First-principles data

Calculations on a t-Hf<sub>0.5</sub>Zr<sub>0.5</sub>O<sub>2</sub> (101) slab in vacuum (P42/nmc, 2 cation layers) (hkl relative to a 3.6 Å × 3.6 Å × 5.2 Å cell, alternating Hf and Zr cation planes, unpassivated) with r2SCAN+rVV10 (remark: the same calculation in HSE06 missed its lab check; the k-mesh can miss a band edge) yield an ionisation energy (from the bulk band edge, face with the higher vacuum level) of 7.70 eV and an ionisation energy (from the bulk band edge, face with the lower vacuum level) of 7.66 eV. With LAK with a full core hole on r2SCAN geometries, we obtain for an O atom (neighbours Ga at 1.94 Å (which has 5 O), Ga at 1.99 Å (5 O), In at 2.24 Å (5 O), In at 2.30 Å (6 O); 1.74 Å from the defect) at an O vacancy (charge +2; the missing O was bonded to 3 Ga; nearest metals Ga at 1.7 Å, Ga at 2.1 Å, Ga at 2.7 Å, Ga at 2.7 Å and In at 3.3 Å) in amorphous InGaZnO4 (cooled at 3 K/ps) (1 eV broadening, energy scale calibrated to ZnO's measured peak) (remark: such values missed their lab check; a learned potential made the glass; includes a lasting rearrangement of the glass) an onset of the O K-edge absorption (where the cross-section reaches 0.25 Mb) of 532.06 eV, a centroid of the O K-edge absorption (over 528 to 548 eV) of 538.83 eV, a peak energy of the O K-edge absorption (1st of 2 peaks) of 533.8 eV and a peak energy of the O K-edge absorption (2nd of 2 peaks) of 539.7 eV. With ωB97M-V//r2SCAN+rVV10, we obtain for the reaction O-[C5H13O2Si]* + Hf(MeCp)2Me(OMe) → O-Hf(MeCp)2(OMe)* + [C5H13O2Si]Me* (Hf(MeCp)2Me(OMe) = methoxo(methyl)bis(methylcyclopentadienyl)hafnium) at a full inhibitor layer of trimethoxy(propyl)silane (bound by Si(nPr)(OMe)3 + H* → SiC5H13O2* + CH4O; 2.5 per nm²), less one molecule per cell, on amorphous HfO<sub>2</sub> with 6.7 OH/nm² (supercell area of 1.19 nm²) (remark: not checked against measurements; a spectator ligand has slipped on or left its metal; one patch of a glass that a learned potential made) a reaction energy (from the separated reactants to the adsorbed products) of -0.15 eV. With PBEsol ΔSCF on r2SCAN+rVV10 geometries, we obtain for an N atom (bonded to 2 C and Si, and to Ge of the surface) of intact adsorbed SiMe3(NMe2) on p(2×2) asymmetric-dimer reconstruction of clean Ge(100) (adsorbed at a surface density of 0.78 × 10¹⁴ per cm²) (remark: not checked against measurements) a core-level N 1s binding-energy shift (relative to N bonded to 2 C and Si in gaseous SiMe3(NMe2)) of 0.78 eV. With DFT (r2SCAN), we obtain for ZnO (P63mc) at a doping level of 2.6×10²¹ cm⁻³ (6.25% substitution of Zn by Y) (periodically repeated neutral dopants, lattice constants fixed at the undoped r2SCAN values, no SOC) (remark: not checked against measurements) a shift of the valence band edge on doping (aligned at the host's cores) of 0.004 eV, a spectral weight kept by the valence band edge of 77 %, a share of the valence band edge on Y of 0.1 %, a shift of the conduction band edge on doping (aligned at the host's cores) of 0.010 eV, a spectral weight kept by the conduction band edge of 92 % and a share of the conduction band edge on Y of 3.8 %. Calculations on a Ga atom (bonded to 4 O; 2.65 Å from the defect) at interstitial H (charge -1; as H on metal; nearest metals In at 1.9 Å, In at 2.0 Å, Ga at 2.6 Å, Ga at 3.1 Å and In at 3.1 Å) in a-In–Ga–Zn–O with cation ratio In:Ga:Zn = 2:2:1 with DFT (r2SCAN) (remark: not checked against measurements; a learned potential made the glass; usually not the lowest form at this charge; without the cell's charged background, about 0.2 eV higher per unit of positive charge; with the core hole its sign may differ) yield an initial-state Ga 1s binding-energy shift (relative to its element's mean in the defect-free film) of -0.03 eV and an initial-state Ga 1s binding-energy shift (relative to the same atom without the defect) of -0.04 eV. Calculations on an unsupported 8-cation-layer slab model of the (01-12) surface of α-Al<sub>2</sub>O<sub>3</sub> (corundum, R-3c) (indices for (a, b, c) = (4.8, 4.8, 13.0) Å, 3 H<sub>2</sub>O(ads) per 24 Å² on each side) with one-shot HSE06 on r2SCAN+rVV10 orbitals and geometries (remark: not checked against measurements; some molecules are loosely bound and turn easily; sensitive to the arrangement of H; the k-mesh can miss a band edge) yield an electron affinity (from the bulk band edge, mean of both faces) of -1.04 eV. With HSE06 ΔSCF, we obtain for an O atom (bonded to 1 Si at 1.63 Å and 2 In at 2.21 to 2.31 Å; 0.5 Å into the amorphous InGaZnO4 from the interface) in a stack of a-SiO<sub>2</sub>-coated a-InGaZnO<sub>4</sub> (remark: atoms' shifts narrowly missed their lab check; one small model of the interface) a core-level O 1s binding-energy shift (relative to the mean line inside the amorphous InGaZnO4) of 0.35 eV. Calculations on CHC(ads) on tetragonal MoSi<sub>2</sub>(112), Si termination (A = 1.24 nm²) with r2SCAN+rVV10//rev-vdW-DF2 (remark: not checked against measurements; the surface itself rearranges) yield a mean formation energy per adsorbate (9.7 per nm², against CH4(g) and H2(g)) of 3.60 eV and a mean formation energy per adsorbate (12.1 per nm², against CH4(g) and H2(g)) of 3.96 eV. With ωB97M-V//PBE0-D3(BJ), we obtain for the gas-phase reaction Si(NEt2)4 + HF → SiF(NEt2)3 + HNEt2 (remark: not checked against measurements) a reaction enthalpy at 298 K of -98.1 kJ/mol, a Gibbs energy of reaction at 298 K and 1 bar of -121 kJ/mol, a Gibbs energy of reaction at 500 K and 1 bar of -134 kJ/mol and a Gibbs energy of reaction at 700 K and 1 bar of -145 kJ/mol. With PBE0-D3(BJ)/SMD//B3LYP-D4 with no outer waters, we obtain for the aqueous-phase ligand exchange [Ce(HO<sub>2</sub>)<sub>2</sub>(H<sub>2</sub>O)<sub>5</sub>]⁺ + HO<sub>2</sub>⁻ → [Ce(HO<sub>2</sub>)<sub>3</sub>(H<sub>2</sub>O)<sub>3</sub>] + 2 H<sub>2</sub>O (ligand, in any protonation state: peroxide) (remark: the same calculation in ωB97M-V/SMD missed its lab check; the method's mean absolute error on like measurements is 8.8 log units) a log10 of the binding constant at 25 °C of 10.3. Calculations on gaseous ZrMe (name: methylzirconium) with CCSD(T)//ωB97X-D3(BJ) (remark: not checked against measurements; spin-contaminated) yield an anion vertical detachment energy of 0.77 eV.